First-principles data

## MgZn9Al2 (I41/amd)
r2SCAN results
E$_f$: 0.0 eV per atom